First-principles data

LiClO4·H2O in C2/c, no. 15 / DFT-r2SCAN / avg. Bader charge (Li) 0.92 e / avg. Bader charge (H) 0.62 e / avg. Bader charge (Cl) 3.39 e / avg. Bader charge (O) -1.11 e
Ba3CdTe2O9 in P-3m1, no. 164 / DFT-r2SCAN / avg. Bader charge (Ba) 1.62 e / avg. Bader charge (Cd) 1.37 e / avg. Bader charge (Te) 2.78 e / avg. Bader charge (O) -1.31 e
Sr3Cu4Zn4 in Immm, no. 71 / DFT-r2SCAN / avg. Bader charge (Sr) 1.35 e / avg. Bader charge (Cu) -0.68 e / avg. Bader charge (Zn) -0.33 e
Ag3Au2Zn4 in C2/m, no. 12 / DFT-r2SCAN / avg. Bader charge (Ag) -0.09 e / avg. Bader charge (Au) -0.76 e / avg. Bader charge (Zn) 0.45 e